Computed values

Calculations on MgAl2P2 (space group P63/mmc) with PET-OMAD-S (machine-learned potential) yield a lowest optical phonon frequency at Γ (imaginary shown as negative) of 49.30 cm⁻¹. Calculations on Np (space group P4/nmm) (+2% biaxial strain in the (001) plane) with DFT-PBEsol yield a lowest optical phonon frequency at Γ (imaginary shown as negative) of 67.82 cm⁻¹. Calculations on zinc-blende SiSn (+1.5% (111) biaxial strain, out-of-plane dimension fixed) with PET-OMat-S (machine-learned potential) yield a lowest optical phonon frequency at Γ (imaginary shown as negative) of 323.4 cm⁻¹. With PET-MAD-S 1.6+D3(BJ) (machine-learned potential), we obtain for Cs3TaO4 (space group Imm2) a lowest optical phonon frequency at Γ (imaginary shown as negative) of -52.71 cm⁻¹. Calculations on Sc₃CoAl₃Ge₂ (space group P6̄2m) with DFT-PBEsol yield a lowest optical phonon frequency at Γ (imaginary shown as negative) of 168.3 cm⁻¹. Calculations on Mg2Ta2Sc (space group I4/mmm) with DFT-PBEsol yield a lowest optical phonon frequency at Γ (imaginary shown as negative) of 64.54 cm⁻¹. Calculations on NbAg₂ (space group Immm) with DFT-PBEsol yield a lowest optical phonon frequency at Γ (imaginary shown as negative) of 91.63 cm⁻¹. Calculations on TaNb₂Ni₂Al₇ (space group Cm) with PET-OMat-S (machine-learned potential) yield a lowest optical phonon frequency at Γ (imaginary shown as negative) of 99.03 cm⁻¹. With DFT-PBEsol, we obtain for RuCoPtPd (space group Pmmm) a lowest optical phonon frequency at Γ (imaginary shown as negative) of 129.2 cm⁻¹. Calculations on HfTiN₂H₂ (space group P4mm) with DFT-PBEsol yield a lowest optical phonon frequency at Γ (imaginary shown as negative) of -339.4 cm⁻¹. Calculations on Mg₂HgZn₂Te₅ (space group I4̄m2) with PET-OMat-S+D3(BJ) (machine-learned potential) yield a lowest optical phonon frequency at Γ (imaginary shown as negative) of 24.72 cm⁻¹. With DFT-PBEsol, we obtain for LuBiAl2O6 (space group P4/mmm) a lowest optical phonon frequency at Γ (imaginary shown as negative) of -247.8 cm⁻¹, an average high-frequency dielectric constant of 6.078, a n_avg (long-wavelength limit, mean over directions) of 2.465 and a Δn (n_e − n_o) of -0.048. With HSEsol, we obtain for TaCu₂ (space group I4/mmm) a lowest optical phonon frequency at Γ (imaginary shown as negative) of 142.0 cm⁻¹. With BLYP, we obtain for 4H-Ge (under +4.5% shear between [0001] and [112̄0]) a lowest optical phonon frequency at Γ (imaginary shown as negative) of 47.16 cm⁻¹. With DFT (r2SCAN), we obtain for Na4UO5 (space group I4/m) (+0.75% uniaxial strain along [001]) a lowest optical phonon frequency at Γ (imaginary shown as negative) of 121.7 cm⁻¹, an average high-frequency dielectric constant of 3.313, a n_avg (long-wavelength limit, mean over directions) of 1.820 and a Δn (n_e − n_o) of 0.090. With r²SCAN+D3(BJ), we obtain for C₁₄H₈S₆ (space group P2₁/c) a lowest optical phonon frequency at Γ (imaginary shown as negative) of 15.45 cm⁻¹.